Calculated properties

trigonal barium arsenide (P-3m1, No. 164) | MACE-MPA-0 (machine-learned potential) (remark: doubtful: it relaxed to a cell whose proportions differ from the given one's by over 8%) | volume per atom 39.4 Å3/atom
tetragonal AgLiHgSiSe4 (I-4, No. 82) | DFT (r2SCAN) | volume per atom 24.9 Å3/atom